{"compound": "Ni4SiY", "space_group": "Cmmm, no. 65", "system": "averaged over orientations, single crystal with fully diffuse surfaces, with the a axis shorter than b", "method": "r2SCAN with spin–orbit coupling + a Boltzmann size-effect model", "remark": "not checked against measurements; its bulk resistivity comes from a calculation that missed its lab check", "resistivity of a 5 nm wide square wire at 295 K [μΩ·cm]": 39.1, "resistivity of a 10 nm wide square wire at 295 K [μΩ·cm]": 27.1, "resistivity of a 20 nm wide square wire at 295 K [μΩ·cm]": 21.1, "resistivity of a 50 nm wide square wire at 295 K [μΩ·cm]": 17.6}
{"compound": "Co2Si2Y", "space_group": "I4/mmm, no. 139", "system": "(110) top surface, current in that plane and perpendicular to [1-10], single crystal with fully diffuse surfaces", "method": "r2SCAN + a Boltzmann size-effect model", "remark": "not checked against measurements; its bulk resistivity comes from a calculation that missed its lab check", "resistivity of a 5 nm wide square wire at 295 K [μΩ·cm]": 22.8, "resistivity of a 10 nm wide square wire at 295 K [μΩ·cm]": 15.4, "resistivity of a 20 nm wide square wire at 295 K [μΩ·cm]": 11.5}
{"compound": "HfNi2Si2", "space_group": "I4/mmm, no. 139", "system": "averaged over orientations, single crystal with fully diffuse surfaces", "method": "r2SCAN + a Boltzmann size-effect model", "remark": "not checked against measurements; its bulk resistivity comes from a calculation that missed its lab check", "resistivity of a 5 nm wide square wire at 295 K [μΩ·cm]": 33.6, "resistivity of a 10 nm wide square wire at 295 K [μΩ·cm]": 23.1, "resistivity of a 20 nm wide square wire at 295 K [μΩ·cm]": 17.9, "resistivity of a 50 nm wide square wire at 295 K [μΩ·cm]": 14.8}
{"compound": "CaPt5", "space_group": "P6/mmm, no. 191", "system": "averaged over orientations, single crystal with fully diffuse surfaces", "method": "RPBE + a Boltzmann size-effect model", "remark": "not checked against measurements; its bulk resistivity comes from a calculation that missed its lab check", "resistivity of a 5 nm wide square wire at 295 K [μΩ·cm]": 45.4, "resistivity of a 10 nm wide square wire at 295 K [μΩ·cm]": 32.2, "resistivity of a 20 nm wide square wire at 295 K [μΩ·cm]": 25.6, "resistivity of a 50 nm wide square wire at 295 K [μΩ·cm]": 21.9}
{"compound": "YNi4B", "space_group": "P6/mmm", "system": "(10-11) top surface, current along [-12-10], single crystal with fully diffuse surfaces", "method": "r2SCAN + a Boltzmann size-effect model", "remark": "not checked against measurements; its bulk resistivity comes from a calculation that missed its lab check", "resistivity of a 5 nm wide square wire at 295 K [μΩ·cm]": 68.2, "resistivity of a 10 nm wide square wire at 295 K [μΩ·cm]": 48.9, "resistivity of a 20 nm wide square wire at 295 K [μΩ·cm]": 38.7}
{"compound": "TiSi2-type Ge2Ti", "system": "(111) top surface, current along [1-10], single crystal with fully diffuse surfaces, with a the shortest axis and c the longest", "method": "r2SCAN + a Boltzmann size-effect model", "remark": "not checked against measurements; its bulk resistivity comes from a calculation that missed its lab check", "resistivity of a 5 nm wide square wire at 295 K [μΩ·cm]": 38.8, "resistivity of a 10 nm wide square wire at 295 K [μΩ·cm]": 26.6, "resistivity of a 20 nm wide square wire at 295 K [μΩ·cm]": 20.3}
{"compound": "LiPd2Sn", "space_group": "Fm-3m, no. 225", "system": "(001) top surface, current along [110], single crystal with fully diffuse surfaces", "method": "r2SCAN + a Boltzmann size-effect model", "remark": "not checked against measurements; its bulk resistivity comes from a calculation that missed its lab check; the phonons aren't converged; the lattice has imaginary phonons at 295 K in one or more functionals", "resistivity of a 5 nm wide square wire at 295 K [μΩ·cm]": 27.0, "resistivity of a 10 nm wide square wire at 295 K [μΩ·cm]": 18.1, "resistivity of a 20 nm wide square wire at 295 K [μΩ·cm]": 13.5}
{"compound": "NbPd2", "space_group": "Immm, no. 71", "system": "averaged over orientations, single crystal with fully diffuse surfaces", "method": "r2SCAN + a Boltzmann size-effect model", "remark": "not checked against measurements; its bulk resistivity comes from a calculation that missed its lab check", "resistivity of a 5 nm wide square wire at 295 K [μΩ·cm]": 34.6, "resistivity of a 10 nm wide square wire at 295 K [μΩ·cm]": 24.0, "resistivity of a 20 nm wide square wire at 295 K [μΩ·cm]": 18.6, "resistivity of a 50 nm wide square wire at 295 K [μΩ·cm]": 15.5}
{"compound": "Ca2MgPt2", "space_group": "Immm", "system": "(011) top surface, current along [100], single crystal with fully diffuse surfaces", "method": "r2SCAN + a Boltzmann size-effect model", "remark": "not checked against measurements; its bulk resistivity comes from a calculation that missed its lab check", "resistivity of a 5 nm wide square wire at 295 K [μΩ·cm]": 29.2, "resistivity of a 10 nm wide square wire at 295 K [μΩ·cm]": 18.6, "resistivity of a 20 nm wide square wire at 295 K [μΩ·cm]": 13.2}
{"compound": "NTa2", "space_group": "P-3m1, no. 164", "system": "averaged over orientations, single crystal with fully diffuse surfaces", "method": "PBEsol + a Boltzmann size-effect model", "remark": "not checked against measurements; its bulk resistivity comes from a calculation that missed its lab check", "resistivity of a 5 nm wide square wire at 295 K [μΩ·cm]": 35.3, "resistivity of a 10 nm wide square wire at 295 K [μΩ·cm]": 24.8, "resistivity of a 20 nm wide square wire at 295 K [μΩ·cm]": 19.5, "resistivity of a 50 nm wide square wire at 295 K [μΩ·cm]": 16.6}
{"compound": "Ir3Mo", "space_group": "P6_3/mmc, no. 194", "system": "(10-11) top surface, current in that plane and perpendicular to [-12-10], single crystal with fully diffuse surfaces", "method": "r2SCAN + a Boltzmann size-effect model", "remark": "not checked against measurements; its bulk resistivity comes from a calculation that missed its lab check", "resistivity of a 5 nm wide square wire at 295 K [μΩ·cm]": 36.1, "resistivity of a 10 nm wide square wire at 295 K [μΩ·cm]": 25.0, "resistivity of a 20 nm wide square wire at 295 K [μΩ·cm]": 19.6}
{"compound": "TiB", "space_group": "Pnma", "system": "(011) top surface, current in that plane and perpendicular to [01-1], single crystal with fully diffuse surfaces", "method": "r2SCAN + a Boltzmann size-effect model", "remark": "not checked against measurements; its bulk resistivity comes from a calculation that missed its lab check", "resistivity of a 5 nm wide square wire at 295 K [μΩ·cm]": 68.5, "resistivity of a 10 nm wide square wire at 295 K [μΩ·cm]": 46.4, "resistivity of a 20 nm wide square wire at 295 K [μΩ·cm]": 35.5}